Compound, Case, Theory, Remark, Result
peroxo species hosting self-trapped holes (charge state +2) in amorphous In-Ga-Zn-O (cation composition 5:1:3), "on atoms within a few Å of an O site at the top of the valence band, originally bonded to Zn at 1.89 Å, In at 2.07 Å, In at 2.24 Å, In at 2.24 Å, Fermi level at the conduction band minimum, against the perfect film", DFT-r2SCAN, "a learned potential made the glass; not checked against measurements, and a related check on crystals missed; one site in one model; the holes would rather be in the valence band", "defect formation energy, q = +2 2.33 eV"
"orthorhombic antipolar ZrO2 (space group No. 61, Pbca) containing gadolinium on 6.25% of its cation sites and charge-balancing oxygen vacancies on 1.56% of its O sites", "in-plane cell vectors of the polar phase's (001) plane scaled by -2% biaxial strain, own orientation of lowest energy, one special quasi-random Zr30Gd2O63 cell", DFT-r2SCAN, not checked against measurements, film energy relative to the polar orthorhombic phase (Pca2_1) film -34.1 meV per formula unit
TaF5 adsorbed on β-Si3N4(0001) with 6.0 NH2 and 6.0 NH per nm², "coverage 0.67 per nm², intact", RPBE-D3//r²SCAN+rVV10, "not checked against measurements; counts from the monomer, though the vapour can be largely dimers", "adsorption energy, defined as E(adsorbate/surface) − E(surface) − E(free adsorbate) -1.69 eV"
Cl on O's site in amorphous In-Ga oxide (In:Ga = 1:1), mean over sites, DD-PBE0, "a learned potential made the glass; not checked against measurements; some of its traps are shallow in r2SCAN, and may ionise in a larger cell", (+/-) charge transition level below the CBM -0.38 eV